| Compound | Case | Theory | Remark | Result |
|---|---|---|---|---|
| amorphous Ga-Zn-O with Ga:Zn = 1:1 | Ga atom (bonded to 4 O at 1.78 to 1.92 Å), non-defective cell, melt-quench realization 6 | r²SCAN | such values missed their lab check; a learned potential made the glass | quadrupole coupling C_Q of ⁷¹Ga 27.8 MHz; field-gradient asymmetry η 0.56 |
| amorphous Ga-Zn-O with Ga:Zn = 5:1 | Ga atom (bonded to 4 O at 1.80 to 1.88 Å) (the lower in coupling of 2 such), non-defective cell, melt-quench realization 7 | r²SCAN | such values missed their lab check; a learned potential made the glass | quadrupole coupling C_Q of ⁷¹Ga -16.6 MHz; field-gradient asymmetry η 0.54 |
| amorphous phase of In-Ga-Zn-O with 1:4:1 cation stoichiometry | Ga atom (bonded to 4 O; 3.30 Å from the defect) at interstitial H (charge -1; as a hydroxyl; nearest metals Ga at 2.4 Å, Zn at 2.4 Å, Ga at 2.5 Å, Ga at 2.5 Å and In at 2.8 Å) | r²SCAN | such values missed their lab check; a learned potential made the glass; metals trap two of the electrons, and in HSE06 such forms are almost never as stable as charge +1 | quadrupole coupling C_Q of ⁷¹Ga -12.5 MHz; field-gradient asymmetry η 0.21 |
| amorphous In-Ga-O with In:Ga = 1:5 | Ga atom (bonded to 4 O; 3.68 Å from the defect) at an O vacancy (charge 0; the missing O was bonded to 3 Ga; nearest metals Ga at 1.5 Å, Ga at 1.5 Å, Ga at 3.4 Å, Ga at 3.7 Å and Ga at 3.7 Å) | HSE06 on r²SCAN geometries | such values missed their lab check; a learned potential made the glass; includes a lasting rearrangement of the glass | quadrupole coupling C_Q of ⁷¹Ga 31.8 MHz |